First-principles data

[DFT-r2SCAN] SiO2 on Si(110), Si dangling bond (backed by three Si, a centre of the Pb family) near the interface, 1.0 Å into the Si from interface 1 (remark: one site in one model; the same calculation in HSE06 failed its lab check): transition level above valence band of Si (0/-1) = 0.66 eV